Relaxed structures from a DFT study of interstitial O near the interface of orthorhombic Hf0.5Zr0.5O2(100) on amorphous SiO2

They can include metastable forms and reference structures, such as a clean host or a free molecule. Learned potentials proposed many of the starting structures, and made any amorphous part.

A periodic cell (Hf25O175Si37Zr25, charge -1, net moment 1 μB), relaxed in r2SCAN:
262
Lattice="11.3069 0 0 0.0483 11.343 0 0 0 25.8547" pbc="T T T"
O 11.173 10.277 0.004
O 2.884 6.002 0.15
O 6.739 1.058 0.169
O 4.947 7.644 0.217
O 9.312 1.882 0.279
O 0.354 6.779 0.296
O 7.267 8.838 0.254
O 4.878 4.108 0.4
O 2.436 10.912 0.355
Zr 2.423 1.841 0.961
Zr 9.118 4.118 0.955
Hf 1.106 4.98 0.964
Hf 3.551 9.3 1.056
Zr 11.3 8.613 1.161
Zr 4.648 5.834 1.302
Zr 6.846 10.687 1.286
Hf 10.469 0.616 1.442
Hf 5.908 2.772 1.37
Hf 8.238 7.394 1.398
O 8.811 10.731 1.734
O 4.257 1.576 1.764
O 10.926 3.679 1.82
O 6.604 6.195 1.845
O 1.858 8.44 1.86
O 7.697 3.307 2.436
O 2.034 3.4 2.442
O 5.32 10.057 2.384
O 0.951 1.086 2.453
O 9.928 7.927 2.53
O 3.193 5.568 2.645
O 8.906 5.607 2.573
O 4.135 7.89 2.628
O 11.061 10.234 2.66
O 6.477 1.012 2.763
O 0.709 6.115 2.91
O 5.297 4.018 2.992
O 7.499 8.665 2.976
O 3.026 10.707 2.996
O 9.795 1.611 3.107
Zr 4.598 0.484 3.626
Zr 0.269 2.862 3.626
Zr 2.411 7.324 3.63
Zr 7.074 5.106 3.659
Zr 9.319 9.688 3.724
Hf 5.626 8.543 3.922
Hf 3.454 4.086 4.03
Hf 10.325 6.293 4.011
Hf 1.273 10.89 3.979
Hf 7.949 1.806 4.054
O 3.539 1.992 4.448
O 5.748 6.461 4.403
O 10.351 4.259 4.507
O 1.236 8.803 4.478
O 8.111 11.079 4.491
O 0.552 1.303 5.021
O 9.627 8.052 5.009
O 5.101 10.324 5.018
O 7.301 3.558 5.065
O 2.775 5.813 5.113
O 1.701 3.565 5.227
O 8.471 5.851 5.221
O 3.914 8.087 5.241
O 10.767 10.447 5.236
O 6.285 1.249 5.416
O 9.247 2.071 5.719
O 4.688 4.233 5.731
O 0.228 6.533 5.702
O 6.76 8.611 5.665
O 2.524 11.089 5.687
Zr 6.936 10.697 6.249
Zr 2.344 1.821 6.282
Zr 9.118 4.113 6.315
Zr 4.607 6.351 6.276
Zr 0.049 8.669 6.269
Hf 10.418 0.701 6.615
Hf 8.163 7.473 6.634
Hf 3.681 9.682 6.618
Hf 5.879 2.846 6.69
Hf 1.388 5.153 6.662
O 8.73 9.629 6.656
O 6.447 6.218 7.1
O 1.916 8.586 7.119
O 4.137 1.729 7.19
O 10.978 4.004 7.16
O 8.521 0.077 7.463
O 0.86 1.15 7.589
O 7.65 3.438 7.714
O 3.173 5.683 7.69
O 10.029 7.868 7.718
O 5.468 10.235 7.686
O 11.009 10.272 7.801
O 2.036 3.411 7.943
O 8.794 5.704 7.854
O 4.283 8.001 7.869
O 6.427 1.292 8.134
O 5.247 3.992 8.429
O 0.795 6.221 8.383
O 3.075 10.804 8.368
O 9.829 1.871 8.469
O 7.504 8.426 8.457
Zr 9.19 9.725 8.81
Zr 6.949 5.239 8.91
Zr 2.507 7.44 8.879
Zr 4.726 0.645 9.012
Zr 0.219 2.944 8.972
Hf 1.215 10.843 9.135
Hf 10.232 6.438 9.217
Hf 5.685 8.707 9.337
Hf 7.954 1.916 9.362
Hf 3.453 4.072 9.36
O 1.21 8.785 9.639
O 5.667 6.601 9.702
O 10.335 4.383 9.864
O 3.55 2.005 10.017
O 0.687 1.246 10.087
O 8.323 11.275 10.061
O 2.741 5.845 10.277
O 9.599 8.207 10.256
O 10.735 10.418 10.34
O 5.136 10.476 10.314
O 7.31 3.708 10.408
O 8.42 6.001 10.419
O 3.891 8.218 10.568
O 6.215 1.457 10.738
O 1.616 3.575 10.658
O 11.329 6.597 11.039
O 6.989 8.964 11.005
O 4.671 4.307 11.087
O 2.268 10.854 11.118
O 9.159 2.224 11.19
Zr 0.144 8.718 11.444
Zr 2.18 1.572 11.527
Zr 9.037 4.294 11.509
Zr 4.463 6.412 11.477
Hf 9.952 0.411 11.663
Zr 6.751 10.974 11.75
Hf 8.25 7.587 11.845
Hf 1.228 5.294 11.868
Hf 5.911 3.043 12.143
O 6.403 6.401 12.175
O 1.839 8.274 12.304
Hf 3.373 9.54 12.303
O 10.866 4.021 12.536
O 0.259 1.498 12.594
O 8.473 11.125 12.677
O 2.999 5.827 12.86
O 9.906 8.208 12.9
O 10.986 10.358 12.946
O 3.473 0.988 12.989
O 8.79 5.833 13.015
O 5.175 10.395 13.148
O 6.086 1.287 13.231
O 4.628 7.761 13.209
O 1.885 3.282 13.294
O 7.455 3.829 13.254
Si 0.269 2.878 13.409
O 4.524 3.43 13.611
Si 6.123 7.267 13.589
O 7.313 8.309 13.568
Si 4.785 0.51 13.831
O 0.788 5.882 13.799
Si 10.347 9.312 14.024
Si 7.818 5.177 14.159
O 2.72 9.89 14.185
Si 2.267 6.143 14.345
Si 3.149 3.522 14.406
O 6.496 6.045 14.639
O 0.314 8.758 14.839
O 11.022 2.681 14.868
O 9.219 9.631 15.144
O 2.872 4.901 15.201
O 2.537 7.462 15.214
Si 1.89 8.954 15.182
O 4.725 0.662 15.462
O 2.841 2.367 15.508
O 8.7 4.987 15.501
O 0.362 0.29 15.974
Si 11.063 1.764 16.192
Si 4.078 1.839 16.397
O 9.527 7.364 16.454
O 9.514 1.567 16.614
O 5.048 3.151 16.563
Si 9.229 8.956 16.629
Si 9.418 5.776 16.727
O 1.807 9.563 16.708
O 10.816 5.02 17.056
Si 0.561 10.497 17.147
O 0.548 2.63 17.307
O 7.5 3.074 17.336
O 7.803 9.155 17.432
O 10.466 9.685 17.409
Si 6.038 3.578 17.767
O 3.651 1.415 17.91
Si 8.705 2.169 17.871
Si 11.097 3.812 18.114
O 8.643 5.575 18.118
O 6.098 5.155 18.163
O 0.82 -0.001 18.499
O 8.084 0.941 18.703
O 9.747 3.099 18.709
Si 7.092 8.916 18.898
Si 7.345 5.808 19.012
O 5.569 2.743 19.07
O 5.479 9.066 19.188
O 0.692 4.329 19.325
O 7.32 7.38 19.303
Si 4.254 1.85 19.368
O 1.299 6.906 19.684
O 7.813 9.947 19.915
Si 8.459 0.056 19.996
Si 0.333 10.959 19.975
O 4.714 0.528 20.148
O 0.582 9.384 20.076
O 10.083 11.247 20.108
O 3.305 2.661 20.421
O 7.486 5.058 20.43
Si 1.18 5.437 20.363
O 3.105 8.728 20.427
Si 1.567 8.237 20.577
Si 4.713 8.793 20.617
O 2.647 5.103 20.923
O 1.01 0.462 21.125
O 5.093 4.374 21.212
O 7.982 0.863 21.286
Si 3.583 3.916 21.448
O 5.223 7.439 21.351
O 0.192 5.52 21.647
Si 4.696 0.158 21.731
Si 6.598 4.615 21.703
O 5.094 9.934 21.709
O 1.077 7.937 22.095
O 7.232 3.249 22.262
O 3.267 0.401 22.378
Si 7.241 1.655 22.446
Si 1.699 0.667 22.56
O 5.744 1.063 22.562
O 6.525 5.766 22.841
Si 0.465 6.61 22.827
Si 5.486 7.015 22.899
O 3.393 3.685 23.043
O 1.413 2.153 23.137
O 4.104 6.666 23.641
O 10.41 6.754 23.673
O 6.188 8.215 23.75
O 1.213 10.94 23.66
O 8.093 1.393 23.797
O 1.635 6.192 23.84
Si 2.519 2.857 24.141
Si 2.839 6.936 24.657
O 3.311 1.725 24.956
O 2.666 8.469 25.136
Si 7.929 1.902 25.299
Si 10.198 6.434 25.268
Si 5.885 8.677 25.255
Si 1.129 11.112 25.252
O 1.882 3.588 25.491
O 10.694 4.792 25.525
O 7.436 3.404 25.645
O 5.211 10.104 25.62
O 0.593 1.237 25.779
O 8.646 5.891 25.81
O 9.686 7.981 25.837

A periodic cell (Hf25O175Si37Zr25), relaxed in HSE06:
262
Lattice="11.3069 0 0 0.0483 11.343 0 0 0 25.8547" pbc="T T T"
O 9.666 7.992 0.033
O 2.874 6.007 0.128
O 11.17 10.254 0.088
O 6.72 1.079 0.159
O 4.94 7.642 0.2
O 9.292 1.883 0.298
O 0.331 6.798 0.329
O 7.243 8.853 0.28
O 4.885 4.138 0.396
O 2.424 10.919 0.361
Zr 2.388 1.822 0.967
Zr 9.111 4.132 0.958
Hf 1.09 4.987 0.952
Hf 3.52 9.277 0.977
Zr 4.617 5.843 1.288
Zr 11.239 8.598 1.254
Zr 6.805 10.716 1.271
Hf 5.883 2.779 1.353
Hf 8.202 7.401 1.418
Hf 10.421 0.586 1.469
O 4.224 1.599 1.786
O 8.74 10.749 1.783
O 10.91 3.754 1.856
O 6.555 6.231 1.872
O 1.821 8.501 1.873
O 5.259 10.078 2.345
O 7.651 3.349 2.418
O 0.907 1.068 2.463
O 1.999 3.38 2.451
O 3.137 5.561 2.612
O 8.858 5.611 2.594
O 4.082 7.875 2.57
O 9.843 7.938 2.59
O 6.461 1.016 2.747
O 10.959 10.235 2.751
O 0.681 6.191 2.921
O 5.266 4.021 2.99
O 7.434 8.691 3.023
O 9.784 1.691 3.089
O 3.002 10.753 3.066
Zr 4.574 0.504 3.625
Zr 0.253 2.842 3.617
Zr 7.022 5.113 3.648
Zr 2.367 7.316 3.603
Hf 5.522 8.553 3.827
Zr 9.18 9.676 3.835
Hf 7.945 1.868 4.004
Hf 3.42 4.083 4.008
Hf 10.291 6.285 4.025
Hf 1.233 10.871 3.99
O 5.641 6.421 4.373
O 3.502 1.998 4.455
O 10.354 4.239 4.532
O 1.243 8.796 4.501
O 8.165 11.25 4.559
O 0.511 1.269 5.03
O 5.214 10.316 5.009
O 7.298 3.593 5.069
O 2.759 5.824 5.103
O 9.658 8.018 5.067
O 1.684 3.549 5.235
O 8.472 5.806 5.224
O 3.898 8.115 5.201
O 6.154 1.398 5.321
O 10.698 10.358 5.326
O 6.668 8.194 5.585
O 4.645 4.262 5.73
O 0.226 6.515 5.715
O 2.533 11.101 5.7
O 9.178 2.056 5.765
O 7.625 9.228 5.761
Zr 4.588 6.364 6.248
Zr 2.329 1.802 6.278
Zr 9.129 4.069 6.31
Zr 0.102 8.614 6.281
Zr 6.869 11.126 6.346
Hf 10.374 0.648 6.628
Hf 3.703 9.691 6.593
Hf 5.848 2.961 6.687
Hf 1.391 5.136 6.661
Hf 8.197 7.323 6.664
O 6.433 6.103 7.112
O 1.959 8.598 7.135
O 4.147 1.759 7.191
O 10.968 4 7.182
O 8.681 10.973 7.274
O 0.849 1.141 7.589
O 5.465 10.267 7.626
O 7.646 3.457 7.743
O 3.173 5.689 7.683
O 9.949 7.97 7.683
O 4.317 8.004 7.832
O 11.041 10.237 7.841
O 2.013 3.411 7.95
O 8.818 5.697 7.867
O 6.523 1.22 7.991
O 0.793 6.29 8.345
O 7.544 8.519 8.339
O 9.804 1.814 8.438
O 3.105 10.831 8.368
O 5.25 3.953 8.463
Zr 6.946 5.226 8.941
Zr 2.536 7.456 8.867
Zr 9.243 9.751 8.886
Zr 4.745 0.668 8.972
Zr 0.203 2.906 8.957
Hf 1.246 10.832 9.141
Hf 10.259 6.441 9.213
Hf 5.734 8.722 9.282
Hf 7.964 1.953 9.37
Hf 3.43 4.06 9.37
O 5.71 6.63 9.684
O 1.235 8.779 9.656
O 10.353 4.383 9.851
O 3.558 1.987 10.013
O 8.337 11.306 10.004
O 0.679 1.232 10.092
O 5.206 10.494 10.227
O 2.749 5.856 10.26
O 9.628 8.181 10.252
O 7.327 3.723 10.429
O 8.44 5.993 10.411
O 10.74 10.401 10.365
O 3.916 8.23 10.533
O 6.22 1.478 10.642
O 1.634 3.563 10.644
O 7.048 8.987 10.938
O 0.036 6.582 11.03
O 4.682 4.339 11.064
O 2.288 10.858 11.119
O 9.185 2.24 11.153
Zr 4.469 6.436 11.447
Zr 2.186 1.562 11.521
Zr 9.063 4.305 11.508
Zr 0.151 8.696 11.452
Hf 9.982 0.425 11.669
Zr 6.755 10.989 11.687
Hf 8.254 7.586 11.837
Hf 1.252 5.285 11.867
Hf 5.916 3.069 12.119
O 6.399 6.42 12.15
O 1.839 8.262 12.294
Hf 3.363 9.526 12.325
O 10.879 4.017 12.531
O 0.279 1.505 12.593
O 8.462 11.151 12.615
O 3.025 5.84 12.841
O 9.912 8.206 12.888
O 10.973 10.354 12.948
O 3.468 0.999 12.977
O 8.789 5.834 13
O 6.085 1.292 13.144
O 5.179 10.418 13.082
O 7.457 3.844 13.234
O 4.632 7.778 13.174
O 1.898 3.291 13.284
Si 0.287 2.882 13.415
O 7.305 8.325 13.525
O 4.534 3.428 13.579
Si 6.123 7.28 13.563
Si 4.795 0.526 13.788
O 0.821 5.871 13.784
Si 10.348 9.3 14.026
Si 7.816 5.189 14.148
O 2.723 9.878 14.191
Si 2.296 6.143 14.333
Si 3.17 3.522 14.394
O 6.494 6.064 14.609
O 0.32 8.747 14.824
O 11.032 2.671 14.863
O 9.215 9.608 15.137
O 2.909 4.904 15.18
O 2.546 7.461 15.207
Si 1.887 8.948 15.193
O 4.757 0.676 15.414
O 2.864 2.365 15.487
O 8.684 5.003 15.493
O 0.352 0.293 15.99
Si 11.054 1.767 16.199
Si 4.097 1.828 16.377
O 5.058 3.14 16.549
O 9.516 7.359 16.464
O 9.502 1.581 16.602
Si 9.218 8.948 16.632
Si 9.4 5.774 16.736
O 1.79 9.564 16.709
O 10.792 5.014 17.061
Si 0.547 10.498 17.158
O 0.534 2.639 17.307
O 7.486 3.051 17.351
O 7.792 9.152 17.428
O 10.456 9.681 17.399
Si 6.027 3.564 17.769
O 3.663 1.393 17.882
Si 8.699 2.155 17.874
Si 11.075 3.81 18.121
O 8.616 5.564 18.115
O 6.08 5.141 18.154
O 0.838 11.34 18.513
O 8.108 0.917 18.706
O 9.733 3.088 18.709
Si 7.077 8.909 18.892
Si 7.318 5.8 19.006
O 5.54 2.734 19.064
O 5.466 9.064 19.185
O 0.651 4.322 19.343
O 7.295 7.372 19.283
Si 4.228 1.841 19.355
O 1.278 6.883 19.691
O 7.798 9.934 19.911
Si 8.454 0.035 20.007
O 0.586 9.362 20.049
Si 0.319 10.934 19.989
O 10.072 11.205 20.148
O 4.664 0.525 20.156
O 3.275 2.658 20.396
O 7.444 5.053 20.424
Si 1.141 5.425 20.381
O 3.097 8.687 20.421
Si 1.556 8.216 20.57
Si 4.7 8.784 20.61
O 2.6 5.08 20.945
O 0.998 0.414 21.154
O 5.055 4.355 21.23
O 7.969 0.848 21.288
O 5.23 7.443 21.349
Si 3.545 3.894 21.444
Si 4.664 0.15 21.735
Si 6.566 4.599 21.697
O 0.151 5.531 21.662
O 5.054 9.928 21.704
O 1.05 7.941 22.088
O 7.204 3.234 22.247
O 3.246 0.391 22.413
Si 7.223 1.642 22.44
Si 1.673 0.629 22.588
O 5.731 1.042 22.555
O 6.505 5.749 22.838
Si 0.432 6.628 22.829
Si 5.486 7.01 22.889
O 3.343 3.648 23.037
O 1.373 2.108 23.174
O 4.095 6.675 23.624
O 10.395 6.787 23.701
O 1.181 10.909 23.697
O 8.076 1.401 23.797
O 1.608 6.207 23.837
O 6.201 8.195 23.752
Si 2.481 2.837 24.149
Si 2.83 6.93 24.63
O 3.284 1.733 24.99
O 2.667 8.461 25.116
Si 5.886 8.673 25.245
Si 7.923 1.916 25.294
Si 10.185 6.458 25.292
Si 1.095 11.095 25.283
O 1.846 3.574 25.504
O 10.674 4.813 25.535
O 7.441 3.416 25.648
O 5.202 10.097 25.593
O 0.556 1.215 25.809
O 8.638 5.907 25.846

A periodic cell (Hf25O175Si37Zr25), relaxed in HSE06:
262
Lattice="11.3069 0 0 0.0483 11.343 0 0 0 25.8547" pbc="T T T"
O 9.688 7.994 0.007
O 11.193 10.268 0.049
O 6.746 1.071 0.182
O 2.88 6.011 0.161
O 4.959 7.654 0.226
O 7.271 8.863 0.244
O 9.312 1.907 0.287
O 0.341 6.79 0.314
O 4.893 4.144 0.417
O 2.445 10.934 0.368
Zr 2.412 1.84 0.949
Hf 1.087 4.978 0.938
Zr 9.107 4.142 0.956
Hf 3.56 9.312 1.052
Zr 11.287 8.604 1.198
Zr 4.647 5.855 1.3
Zr 6.836 10.695 1.286
Hf 10.461 0.621 1.438
Hf 5.91 2.792 1.372
Hf 8.226 7.412 1.397
O 4.239 1.621 1.776
O 10.898 3.741 1.849
O 8.792 10.767 1.752
O 6.591 6.214 1.865
O 1.858 8.467 1.871
O 1.998 3.422 2.42
O 7.685 3.351 2.439
O 5.322 10.102 2.409
O 0.926 1.111 2.454
O 8.884 5.635 2.591
O 4.163 7.938 2.644
O 9.899 7.95 2.553
O 3.21 5.602 2.661
O 11.027 10.249 2.687
O 6.474 1.042 2.753
O 0.708 6.17 2.926
O 7.484 8.721 2.933
O 5.289 4.042 3.012
O 3.015 10.745 3.01
O 9.791 1.659 3.101
Zr 4.591 0.509 3.608
Zr 0.235 2.87 3.62
Zr 2.43 7.355 3.589
Zr 7.049 5.143 3.654
Zr 9.257 9.734 3.716
Hf 7.947 1.855 4.032
Hf 3.401 4.059 3.989
Hf 10.322 6.314 4.006
Hf 5.656 8.602 3.97
Hf 1.26 10.909 3.974
O 3.457 1.968 4.421
O 5.785 6.518 4.445
O 10.323 4.275 4.529
O 1.275 8.817 4.486
O 8.144 11.173 4.524
O 0.516 1.305 5.018
O 9.652 8.135 5.029
O 5.088 10.357 5.023
O 7.29 3.605 5.082
O 2.724 5.838 5.107
O 1.656 3.568 5.224
O 8.463 5.898 5.239
O 3.948 8.11 5.245
O 6.21 1.326 5.349
O 10.739 10.411 5.261
O 7.107 8.922 5.58
O 4.559 4.17 5.709
O 0.186 6.547 5.722
O 2.468 11.094 5.712
O 9.186 2.083 5.759
Zr 4.455 6.301 6.226
Zr 2.317 1.814 6.272
Zr 9.073 4.132 6.313
Zr 0.134 8.675 6.25
Zr 6.884 10.917 6.284
Hf 8.29 7.567 6.55
Hf 10.38 0.668 6.597
Hf 3.656 9.692 6.616
Hf 5.848 2.893 6.686
Hf 1.334 5.139 6.672
O 6.357 6.937 6.997
O 6.187 5.533 7.094
O 1.928 8.57 7.134
O 4.143 1.706 7.158
O 10.907 4.032 7.196
O 8.719 10.881 7.166
O 0.836 1.172 7.583
O 5.423 10.229 7.617
O 3.137 5.655 7.7
O 9.989 7.994 7.656
O 7.673 3.418 7.777
O 11.075 10.261 7.815
O 1.981 3.404 7.943
O 8.668 5.796 7.853
O 4.203 8.029 7.91
O 6.545 1.151 7.981
O 7.598 8.709 8.305
O 9.796 1.748 8.442
O 0.756 6.266 8.36
O 3.083 10.846 8.37
O 5.24 3.765 8.524
Zr 2.498 7.439 8.905
Zr 9.277 9.788 8.882
Zr 4.759 0.657 8.954
Zr 0.181 2.884 8.957
Zr 6.952 5.138 9.039
Hf 1.246 10.842 9.149
Hf 10.203 6.424 9.184
Hf 5.745 8.7 9.226
Hf 7.951 1.914 9.361
Hf 3.418 4.013 9.378
O 5.726 6.594 9.642
O 1.228 8.791 9.66
O 10.302 4.359 9.828
O 3.531 1.953 10.012
O 8.336 11.286 9.995
O 0.667 1.227 10.105
O 9.611 8.17 10.227
O 5.218 10.461 10.187
O 2.749 5.832 10.27
O 8.435 5.964 10.437
O 10.748 10.395 10.377
O 7.324 3.687 10.467
O 6.208 1.447 10.643
O 1.618 3.553 10.643
O 3.922 8.2 10.566
O 7.021 8.943 10.936
O 11.318 6.559 11.009
O 4.691 4.318 11.067
O 2.295 10.847 11.135
O 9.184 2.218 11.166
Zr 0.13 8.672 11.445
Zr 2.186 1.544 11.532
Zr 9.078 4.279 11.533
Zr 4.471 6.413 11.45
Hf 9.981 0.41 11.684
Zr 6.741 10.949 11.67
Hf 8.243 7.573 11.838
Hf 1.25 5.286 11.858
Hf 5.915 3.039 12.14
O 6.399 6.398 12.149
O 1.816 8.225 12.284
Hf 3.353 9.482 12.315
O 10.89 4.001 12.528
O 0.279 1.488 12.61
O 8.452 11.106 12.596
O 3.026 5.824 12.841
O 9.901 8.191 12.885
O 3.476 1.018 12.988
O 8.789 5.816 13.01
O 10.971 10.334 12.953
O 5.155 10.402 13.062
O 6.093 1.262 13.151
O 7.464 3.82 13.249
O 4.628 7.748 13.189
O 1.907 3.279 13.286
Si 0.298 2.872 13.421
O 7.299 8.303 13.53
O 4.546 3.426 13.593
Si 6.12 7.254 13.568
Si 4.793 0.507 13.786
O 0.82 5.857 13.779
Si 10.342 9.281 14.027
Si 7.819 5.169 14.159
O 2.711 9.853 14.178
Si 2.293 6.128 14.331
Si 3.175 3.51 14.398
O 6.492 6.039 14.612
O 0.311 8.724 14.826
O 11.04 2.675 14.87
O 9.21 9.595 15.137
O 2.904 4.891 15.182
O 2.54 7.444 15.208
Si 1.88 8.929 15.189
O 4.761 0.657 15.414
O 2.873 2.353 15.492
O 8.687 4.996 15.505
O 0.36 0.29 15.986
Si 11.063 1.764 16.202
Si 4.112 1.817 16.375
O 5.072 3.13 16.543
O 9.519 7.354 16.47
O 9.513 1.574 16.606
Si 9.219 8.943 16.636
Si 9.407 5.77 16.743
O 1.79 9.553 16.701
O 10.8 5.009 17.064
Si 0.552 10.492 17.152
O 0.544 2.634 17.312
O 7.501 3.056 17.343
O 7.797 9.15 17.436
O 10.459 9.681 17.395
Si 6.041 3.565 17.761
O 3.681 1.384 17.881
Si 8.707 2.154 17.873
Si 11.084 3.806 18.124
O 8.631 5.565 18.128
O 6.096 5.141 18.153
O 0.851 11.33 18.507
O 8.104 0.922 18.705
O 9.742 3.084 18.711
Si 7.082 8.911 18.9
Si 7.329 5.801 19.013
O 5.556 2.737 19.058
O 5.471 9.062 19.191
Si 4.249 1.839 19.349
O 0.661 4.32 19.344
O 7.303 7.373 19.292
O 1.279 6.886 19.686
O 7.8 9.942 19.917
Si 8.459 0.043 20.006
Si 0.323 10.933 19.981
O 4.699 0.529 20.149
O 0.576 9.359 20.052
O 10.078 11.215 20.133
O 3.291 2.655 20.386
O 7.457 5.06 20.434
Si 1.162 5.425 20.375
O 3.094 8.699 20.409
Si 1.557 8.219 20.565
Si 4.696 8.786 20.612
O 2.633 5.088 20.913
O 1.006 0.414 21.141
O 5.075 4.35 21.227
O 7.989 0.864 21.289
Si 3.562 3.896 21.428
O 5.209 7.443 21.359
Si 4.684 0.157 21.728
Si 6.578 4.608 21.707
O 0.193 5.518 21.672
O 5.054 9.931 21.704
O 1.067 7.939 22.086
O 7.218 3.245 22.263
O 3.263 0.419 22.389
Si 7.239 1.651 22.444
Si 1.69 0.64 22.57
O 5.75 1.043 22.555
O 6.503 5.762 22.843
Si 0.459 6.625 22.832
Si 5.476 7.018 22.901
O 3.345 3.66 23.02
O 1.378 2.116 23.154
O 4.101 6.678 23.659
O 10.407 6.774 23.685
O 1.222 10.913 23.681
O 8.084 1.404 23.804
O 6.181 8.218 23.752
O 1.624 6.229 23.86
Si 2.486 2.844 24.129
Si 2.84 6.95 24.669
O 3.292 1.74 24.968
O 2.684 8.479 25.161
Si 7.93 1.915 25.302
Si 10.194 6.453 25.275
Si 5.888 8.684 25.253
Si 1.134 11.102 25.266
O 1.855 3.583 25.483
O 10.678 4.808 25.529
O 5.215 10.107 25.642
O 7.437 3.413 25.66
O 0.585 1.225 25.786
O 8.646 5.909 25.826
